Simulation summary

- AlAs (F-43m), constant hydrostatic P = 4 GPa, tension ∥ [100], other σij relaxed, σ and ε referenced to the state under P alone: PBEsol true tensile stress (at 1% tensile strain) 0.74 GPa, true tensile stress (at 2.5% tensile strain) 1.92 GPa, true tensile stress (at 5% tensile strain) 4.04 GPa, true tensile stress (at 7.5% tensile strain) 6.38 GPa, true tensile stress (at 10% tensile strain) 8.88 GPa, true tensile stress (at 12.5% tensile strain) 11.5 GPa
- RuSi (Pm-3m), [211] tensile deformation with full transverse and shear relaxation: PBEsol true tensile stress (at 1% tensile strain) 2.41 GPa, true tensile stress (at 2.5% tensile strain) 6.11 GPa, true tensile stress (at 5% tensile strain) 11.5 GPa